{"formula": "amorphous 5:1:3 indium-gallium-zinc oxide", "case": "In atom (bonded to 6 O; to 5 O without the defect; 3.03 Å from the defect) at interstitial H (charge -1; as a hydroxyl; nearest metals In at 2.4 Å, In at 2.6 Å, In at 2.6 Å, Ga at 2.7 Å and In at 3.0 Å)", "xc": "LAK on r2SCAN geometries", "remark": "such values missed their lab check, which had only other elements; a learned potential made the glass; the structure isn't a minimum in HSE06; it may ionize in a larger cell; metals trap two of the electrons, and in HSE06 such forms are almost never as stable as charge +1", "¹¹⁵In quadrupole coupling C_Q (eQV_zz/h) [MHz]": 346}
{"formula": "reaction RuCp2* → Ru(cyclo[CCHCHCHCH])(Cp)* + H* on Ru(0001) precovered with 7.5 H per nm²", "case": "1.59 nm² of surface per periodic cell", "xc": "harmonic transition-state theory on rev-vdW-DF2", "remark": "this method missed its lab check on clean surfaces' barriers; may be too fast, as any rise to the separated fragments isn't counted", "log10 of the forward rate constant in s⁻¹ at 200 °C": 11.8, "log10 of the forward rate constant in s⁻¹ at 300 °C": 12.0, "log10 of the forward rate constant in s⁻¹ at 400 °C": 12.1}
{"formula": "B3-type AlN with cation-site occupancies of 8.33% B and 8.33% Lu", "case": "zero external stress, random alloy modelled by one Al₄₀B₄Lu₄N₄₈ SQS", "xc": "DFT-PBEsol", "remark": "not checked against measurements", "unit-cell dimension a [angstrom]": 4.375}
{"formula": "LaCuGe₂", "sg": "Cmcm", "case": "crystal structure from r2SCAN, cell edges c, a, b in order of increasing length", "xc": "LAK + Boltzmann transport with a constant mean free path", "remark": "not checked against measurements", "transverse ordinary magnetoresistance Δρ/ρ0 (three-axis mean, B × mean free path = 100 T·nm) [%]": 4.3, "transverse ordinary magnetoresistance Δρ/ρ0 (three-axis mean, B × mean free path = 1000 T·nm) [%]": 96, "orbital contribution to the longitudinal magnetoresistance at Bλ = 100 T nm, averaged over x, y and z [%]": 2.6, "orbital contribution to the longitudinal magnetoresistance at Bλ = 1000 T nm, averaged over x, y and z [%]": 41}